Calculations on the (110) face of tetragonal intermetallic NiCuAl$_2$ (space group P4/mmm, no. 123) (6.2 Å thick film) with revPBE yield a work function φ of 4.55 eV.
Calculations on AlIn3P4 (space group P-43m) with WC (remark: doubtful: it includes the strain energy of another functional's geometry) yield a ΔH$_{mix}$ relative to InP (F$\bar{4}$3m) and AlP (F$\bar{4}$3m) of 7.793 meV/atom.